DFT results

Calculations on an A-type yttrium sesquioxide(0001) slab (space group #164) (11.8 Å thick film) with PBE yield a mean distance to the nearest neighbour of 2.284 Å, a distance between the film's outermost nuclei of 10.15 Å and a shortest distance between two atoms of 2.206 Å.